Calculated properties

Within r²SCAN, Ba4Cu3Zn (Pmm2) is found to have an optical dielectric constant (real part, 633 nm) of -8.1 and an imaginary part of the dielectric constant at a wavelength of 633 nm of 11.
Within r2SCAN+U, Cu3MgFe2O8 (R-3m, #166) is found to have an optical dielectric constant (real part, 633 nm) of 6.5 and an imaginary part of the dielectric constant at a wavelength of 633 nm of 2.7.